Calculated properties

According to r²SCAN + SOC, RuCo2Cr (No. 123) has a mL(Ru) with spins along the c direction of 0.056 μB and a local orbital moment on Ru for spin quantisation along the a axis of 0.058 μB.
According to DFT (r2SCAN), the 197Au Mössbauer spectrum of AuPtPdNi (No. 99) has a quadrupole splitting ΔEQ of Au of 0.12 mm/s, an Au-site Vzz of 1.14 ×10²¹ V/m² and an asymmetry parameter η of the Au EFG tensor of 0.00.
According to DFT (r2SCAN), the 197Au Mössbauer spectrum of Pd5AuIn2 (Pbam) has a quadrupole splitting ΔEQ of Au of -1.34 mm/s, an Au-site Vzz of -12.5 ×10²¹ V/m² and an asymmetry parameter η of the Au EFG tensor of 0.18.
At the DFT (r2SCAN) level, SrHf4P6O24 (No. 148) (at 300 K) shows an a-axis lattice thermal conductivity of a single 100 nm grain of 1.1 W/mK, an intragranular κ_lat along the b axis (grain size 100 nm) of 1.1 W/mK and a single-grain lattice thermal conductivity κl (c axis, 100 nm grain) of 1.1 W/mK.
At the r²SCAN with HSE06 band edges level, a substitutional carbon impurity at the oxygen site (C_O) in MgSeO4 (No. 62) (site 8d at 0.12 0.05 0.33, in equilibrium with the phases into which the crystal would decompose) shows a charge-state +3 formation energy (EF at the VB maximum) of 0.20 eV.
At the r²SCAN + SOC level, Ga2AgIr2MnTi2 (No. 115) shows an anisotropy constant K of -0.42 MJ/m³ and a MAE of -0.31 meV per magnetic atom.
At the DFT (r2SCAN) level, Al8Mn4Er (No. 139) (remark: With all its spins parallel, the crystal lies 26 meV per spin above this order in r2SCAN, which is far less than in the model. So its spins don't follow the model, and none of these values can be relied on) shows a Néel temperature excluding 4f moments of 737 K and a minimum magnon velocity v_min of 54 km s⁻¹.
At the r²SCAN with HSE06 band edges level, a substitutional zirconium impurity at the scandium site (Zr_Sc) in zircon-type VScO4 (in the growth that favours it most) (remark: further charges may be stable) shows a charge-state 0 formation energy (EF at the VB maximum) of 0.53 eV.
At the DFT (r2SCAN) level, Al3PdIr2 (No. 123) shows an Ir-site Vzz of 10.0 ×10²¹ V/m², an asymmetry parameter η of the Ir EFG tensor of 0.00, an unsigned quadrupole coupling constant (QCC) of Ir of 198 MHz and a frequency of the uppermost Ir NQR line of 99.1 MHz.
At the r²SCAN + SOC level, CrPbLiO4 (No. 74) shows a Cr orbital moment for magnetization along the b axis of -0.028 μB.
According to hybrid DFT (HSE06), an interstitial boron atom (B_i) in amorphous Ti–O (33.3 at.% Ti and 66.7 at.% O) (mean over sites) (remark: this method failed its lab check; a learned potential made the glass; the carrier often lies away from the defect) has a (3+/2+) thermodynamic transition level above the valence band edge of 3.32 eV, a (3+/2+) thermodynamic transition level below the conduction band edge of 0.92 eV, a (2+/1+) thermodynamic transition level above the valence band edge of 3.55 eV, a (2+/1+) thermodynamic transition level below the conduction band edge of 0.69 eV, a (3+/1+) thermodynamic transition level above the valence band edge of 3.43 eV and a (3+/1+) thermodynamic transition level below the conduction band edge of 0.81 eV.
At the DFT (r2SCAN) level, PtNi4Ti (No. 191) (remark: The state that began with all its spins parallel has moments of quite other sizes, and lies 0.61 meV per spin above this order in r2SCAN, which is far more than in the model. So its spins don't follow the model, and none of these values can be relied on) shows a Weiss constant θ of 396 K.
At the DFT (r2SCAN) level, Pt5TiSi (No. 123) shows a lowest principal unscreened plasma frequency of 2.78 eV, a lowest plasmon frequency of 22.98 eV and a bandwidth of hyperbolic dispersion of 0.00 eV.
At the HSE06 + SOC level, electron carriers in NiBaN3 (No. 12) shows a thermopower at 300 K for a doping level of 1e+18 cm⁻³ of -665 μV/K, a thermopower at 300 K for a doping level of 1e+19 cm⁻³ of -467 μV/K, a thermopower at 300 K for a doping level of 1e+20 cm⁻³ of -273 μV/K and a thermopower at 300 K for a doping level of 1e+21 cm⁻³ of -103 μV/K.
According to DFT (r2SCAN), Zn3Pd2Ba4 (No. 12) has an energy above the convex hull of 64 meV per atom, a DOS at EF of 0.62 per eV per atom and an unenhanced Sommerfeld coefficient γ of 13.14 mJ/(mol K²).
At the DFT (r2SCAN) level, the 197Au Mössbauer spectrum of SnAuMg4 (No. 166) shows a quadrupole splitting ΔEQ of Au of -0.47 mm/s, an Au-site Vzz of -4.41 ×10²¹ V/m² and an asymmetry parameter η of the Au EFG tensor of 0.00.
According to r²SCAN with HSE06 band edges, a substitutional tungsten impurity at the indium site (W_In) in GaInZnO4 (No. 160) (remark: further charges may be stable) has a (3+/2+) thermodynamic transition level above the valence band edge of 2.07 eV, a (3+/2+) thermodynamic transition level below the conduction band edge of 0.94 eV, a (2+/1+) thermodynamic transition level above the valence band edge of 2.74 eV and a (2+/1+) thermodynamic transition level below the conduction band edge of 0.27 eV.
At the r²SCAN+U+rVV10 level, Fe2(C2O4)(HPO4)2·2H2O (P-1) (at 300 K) shows a thermal-conductivity-weighted median phonon lifetime of 8.4 ps.
At the r²SCAN + SOC level, electron carriers in monoclinic WY2O6 (remark: The electrons are so heavy that they may hop rather than move in bands, which the calculation assumes) shows a peak thermoelectric power factor per relaxation time at 600 K of 9.8 ×10¹⁰ W/(m K² s) and a peak thermoelectric power factor per relaxation time at 900 K of 8.8 ×10¹⁰ W/(m K² s).
According to r²SCAN + SOC, CrMnInC (P-3m1) has a mL(Cr) with spins along the c direction of -0.013 μB, a mL(Mn) with spins along the c direction of 0.022 μB, a local orbital moment on Cr for spin quantisation along the a axis of -0.015 μB and a local orbital moment on Mn for spin quantisation along the a axis of 0.024 μB.
At the r²SCAN+rVV10 level, NpLiCsTe3 (No. 63) shows an energy above the convex hull of 20 meV per atom.
According to DFT (r2SCAN), OsNa4H6 (No. 167) (at 300 K) has a lattice thermal conductivity of 2.8 W/mK, a lattice contribution to the thermal diffusivity of 1.4 mm²/s and an anharmonic linewidth/frequency (heat-capacity-weighted, %) of 3.4.
According to r²SCAN+U, Sn12EuNa10 (No. 217) has a Weiss constant θ of -2.1 K.
At the r²SCAN + SOC level, calcite-type FeBO3 shows an anisotropy constant K of -0.12 MJ/m³ and a MAE of -0.033 meV per magnetic atom.